Within r2SCAN, α-LiAlO2 in R-3m, rhombohedral is found to have a calculated electronic band gap of 7.47 eV. Within HSE06, CuMg2InW4O16 in C2, monoclinic is found to have a calculated electronic band gap of 2.77 eV. Within r²SCANh, Bi4GaGe4O14(AsO4) in P-1, triclinic is found to have a calculated electronic band gap of 2.82 eV. NaLa(O2)2 in Pc, monoclinic was studied in HSE06, where its calculated electronic band gap equals 5.26 eV. Within r²SCANh, CsNaSr6Nb16O32 in Pm, monoclinic is found to have a calculated electronic band gap of 0.00 eV. Within r2SCAN, La2Pt5B2 in P4/mmm, tetragonal is found to have a calculated electronic band gap of 0.00 eV. Within r2SCAN, Zr36Ni11BiN12 in Pmm2, orthorhombic is found to have a calculated electronic band gap of 0.00 eV. Within HSE06 with spin-orbit coupling, CaBi2O5 in Pbca, orthorhombic is found to have a calculated electronic band gap of 1.70 eV. Within r²SCAN+U, Ni15MnO16 in Immm, orthorhombic is found to have a calculated electronic band gap of 2.52 eV. Within r2SCAN, Ta4Co2C in Fd-3m is found to have a calculated electronic band gap of 0.00 eV. Within HSE06, Ba9Sn11O30 in P1, triclinic is found to have a calculated electronic band gap of 1.95 eV. Mg3NiNb2O9 in P321, trigonal was studied in HSE06, where its calculated electronic band gap equals 4.65 eV. Sr3BeO4 in R-3c, rhombohedral was studied in HSE06, where its calculated electronic band gap equals 4.88 eV. Within r2SCAN, Mo3CrC4 in P-6m2, hexagonal is found to have a calculated electronic band gap of 0.00 eV. Within HSE06, K2BeSnSe4 in I-42m, tetragonal is found to have a calculated electronic band gap of 2.69 eV. Hf2S3 in C2/m, monoclinic was studied in HSE06, where its calculated electronic band gap equals 0.00 eV.